Calculated properties

compound & symmetry & case & theory & remark & result \\
\hline
Al$_2$BeN$_4$Si & I-42m & Si-site B (B$_{Si}$) & r2SCAN with HSE06 band edges & - & emission linewidth at 300 K for electron capture by the 0 charge state 0.78 eV \\
zinc blende GeSi & - & F–H complex (F$_{i}$–H$_{i}$), ordered alloy phase & DFT (r2SCAN) & F_i can rearrange into a lower defect & association energy (positive means attraction) for F$_{i}^{-}$ + H$_{i}^{+}$ -> (F$_{i}$–H$_{i}$)$^{0}$ 1.17 eV \\
manganese(II) chromate (MnCrO$_4$) & Cmcm & (110)-oriented surface, O-terminated, with Cr and 2 O beneath, from the bulk band edges & hybrid DFT (HSE06) & - & conduction band minimum below the vacuum level 7.0 eV \\
In$_2$NSr$_6$ (111) surface & Fm-3m & Sr$_3$In-terminated, with N beneath & DFT (r2SCAN) & - & sphere-integrated magnetic moment of the topmost indium atoms 0.28 μB \\